Relaxed structures from a DFT study of 4H-SiC (P63mc) with Mg on 2.78% of the C sites (1.3×10²¹ cm⁻³); periodic array of neutral dopants, site beside 4 Si (quasi-cubic), at the undoped r2SCAN lattice

They can include metastable forms, forms that only their symmetry keeps from distorting, and reference structures, such as a clean host or a free molecule. Many lattices were held, and may come from another functional.

A doped cell (35 C, 1 Mg and 36 Si atoms, net moment 1.9 μB), relaxed in r2SCAN on the undoped crystal's lattice:
72
Lattice="9.2335 0 0 -4.6167 7.9964 0 0 0 10.0772" pbc="T T T"
Si 3.077 0.005 0.004
Si 1.533 2.67 0
Si 4.614 2.666 0.004
Si -3.073 5.33 0.002
C 0.059 0.016 1.827
C 6.152 0.004 1.842
C 3.095 5.274 1.828
C 3.088 0.001 1.888
C -1.532 2.662 1.886
C 1.535 2.67 1.875
C 4.622 2.659 1.888
C -3.07 5.328 1.89
C 0.007 5.329 1.886
Si 3.141 7.074 2.244
Si 0.009 1.776 2.512
Si 3.068 1.784 2.506
Si 6.162 1.773 2.5
Si -1.531 4.439 2.521
Si 1.545 4.437 2.512
Si 4.629 4.431 2.515
Si -3.06 7.105 2.515
Si 0.008 7.107 2.5
C 0.01 1.795 4.406
C 3.031 1.806 4.38
C 6.189 1.778 4.386
C -1.532 4.44 4.413
C 1.529 4.426 4.407
C 4.641 4.426 4.404
C -3.051 7.097 4.404
C 0.017 7.08 4.386
Mg 2.455 7.464 4.476
Si -1.53 2.665 5.041
Si 1.528 2.673 5.035
Si -3.07 5.328 5.038
Si 0.006 5.326 5.041
Si 0.127 0.046 5.093
Si 3.064 0.042 5.066
Si 4.575 2.659 5.066
Si 3.103 5.197 5.094
Si 5.324 0.482 5.425
C 1.532 2.671 6.925
C 7.686 2.669 6.924
C -3.077 5.332 6.922
C -0.007 5.339 6.925
C 0.012 0.012 6.966
C 4.605 2.719 6.966
C 3.075 5.317 6.967
C -1.59 7.982 6.966
C 1.547 7.993 7
Si 1.534 0.9 7.581
Si 4.557 0.925 7.583
Si 7.699 0.898 7.56
Si -0.005 3.558 7.555
Si 3.066 3.554 7.581
Si 6.148 3.568 7.568
Si -1.554 6.222 7.568
Si 1.534 6.213 7.56
Si 4.622 6.218 7.558
C 7.7 0.894 9.447
C -0.003 3.557 9.447
C 1.538 6.215 9.447
C 4.624 6.217 9.445
C 1.553 0.906 9.453
C 4.599 0.901 9.464
C 3.071 3.535 9.453
C 6.157 3.555 9.46
C -1.537 6.22 9.46
Si 0.023 0.011 10.035
Si 6.146 0.008 10.038
Si 3.081 5.309 10.035
Si -1.537 2.668 10.075
Si 0.001 5.33 10.075

A doped cell (35 C, 1 Mg and 36 Si atoms, net moment 0.8 μB), relaxed in r2SCAN on the undoped crystal's lattice:
72
Lattice="9.2335 0 0 -4.6167 7.9964 0 0 0 10.0772" pbc="T T T"
Si -1.531 2.679 0.047
Si 1.531 2.679 0.047
Si 4.617 2.665 0.046
Si -3.062 5.331 0.047
Si 0 5.331 0.037
Si 3.062 5.331 0.047
Si -1.532 7.983 0.047
Si 1.532 7.983 0.047
Mg 0 0 1.171
C 3.118 0.003 1.923
C 6.116 0.003 1.923
C 1.561 2.698 1.923
C 4.617 2.665 1.924
C 7.672 2.698 1.923
C 0 5.331 1.914
C 3.061 5.295 1.923
C 6.173 5.295 1.923
Si 3.078 1.777 2.545
Si 6.156 1.777 2.545
Si -1.54 4.442 2.541
Si 1.54 4.442 2.541
Si 4.617 4.443 2.545
Si 0 7.109 2.541
Si 0 1.872 2.613
Si -2.995 7.06 2.613
Si 2.995 7.06 2.613
C 3.076 1.776 4.444
C 6.158 1.776 4.444
C -1.535 4.445 4.432
C 1.535 4.445 4.432
C 4.617 4.445 4.444
C 0 7.103 4.432
C 0 1.793 4.509
C -3.064 7.1 4.509
C 3.064 7.1 4.509
Si 0 0 5.042
Si -1.546 2.683 5.061
Si 1.546 2.683 5.061
Si 4.617 2.665 5.062
Si -3.066 5.316 5.061
Si 0 5.331 5.06
Si 3.066 5.316 5.061
Si -1.52 7.994 5.061
Si 1.52 7.994 5.061
C -1.548 2.698 6.943
C 1.548 2.698 6.943
C -3.054 5.307 6.943
C 3.054 5.307 6.943
C -1.506 7.988 6.943
C 1.506 7.988 6.943
C 4.617 2.665 6.957
C 0 5.331 6.953
C 0 0 7.063
Si 1.671 0.965 7.515
Si 7.563 0.965 7.515
Si 4.617 6.067 7.515
Si 4.617 0.897 7.6
Si 3.085 3.55 7.6
Si 6.148 3.55 7.6
Si 0 3.563 7.587
Si -1.531 6.215 7.587
Si 1.531 6.215 7.587
Si 0 0 8.967
C 1.551 0.895 9.438
C 7.683 0.895 9.438
C 4.617 6.206 9.438
C 4.617 0.889 9.487
C 0 3.554 9.478
C 3.078 3.554 9.487
C 6.155 3.554 9.487
C -1.539 6.219 9.478
C 1.539 6.219 9.478

A doped cell (35 C, 1 Mg and 36 Si atoms), relaxed in r2SCAN on the undoped crystal's lattice:
72
Lattice="9.2335 0 0 -4.6167 7.9964 0 0 0 10.0772" pbc="T T T"
Si 6.158 0.019 0.013
Si 4.613 2.684 0.011
Si 3.074 5.379 0.011
Mg 4.875 6.92 1.64
C 3.087 0.033 1.825
C 0.059 5.282 1.844
C 6.077 0.01 1.892
C 1.528 2.62 1.869
C 7.682 2.621 1.865
C 4.595 2.658 1.894
C 6.151 5.238 1.856
C 3.098 5.364 1.922
Si -0.048 1.607 2.366
Si 3.057 1.753 2.504
Si 6.134 1.769 2.518
Si -1.485 4.439 2.536
Si 1.549 4.403 2.506
Si -0.048 7.048 2.523
Si 4.607 4.39 2.557
Si 2.86 7.158 2.726
Si -2.334 6.698 2.851
C -0.001 1.712 4.34
C 3.076 1.752 4.403
C 6.145 1.759 4.416
C -1.531 4.398 4.427
C 1.538 4.417 4.399
C 4.612 4.432 4.44
C 0.007 7.099 4.425
C -3.066 7.063 4.495
C 3.005 7.07 4.552
Si 1.524 2.636 4.987
Si 4.608 2.645 5.041
Si 7.707 2.622 5.004
Si 0.004 5.316 5.034
Si 4.599 7.968 5.014
Si 3.054 5.297 5.08
Si 6.164 5.282 5.096
Si -1.515 7.99 5.078
Si 1.5 7.994 5.097
C 0.007 0.015 6.916
C 3.102 0.003 6.934
C -1.535 2.668 6.894
C 1.542 2.686 6.877
C 4.612 2.667 6.93
C 0.009 5.334 6.924
C 6.138 0.013 6.955
C 3.087 5.336 6.964
C 6.156 5.328 6.968
Si 1.569 0.922 7.486
Si 7.678 0.91 7.516
Si 0.003 3.552 7.534
Si 4.62 0.904 7.584
Si 6.157 3.545 7.552
Si 3.079 3.563 7.561
Si -1.524 6.223 7.557
Si 1.541 6.231 7.565
Si 4.624 6.251 7.575
C 1.632 0.988 9.328
C 7.637 0.961 9.383
C 0.003 3.561 9.429
C 6.144 3.571 9.438
C -1.519 6.234 9.448
C 4.625 0.912 9.464
C 3.098 3.607 9.46
C 1.547 6.248 9.454
C 4.639 6.327 9.511
Si 0.038 0.305 9.884
Si -3.041 5.326 10.037
Si 3.083 0.027 10.051
Si -1.553 2.699 10.069
Si 1.565 2.71 10.066
Si 0.026 5.329 10.066
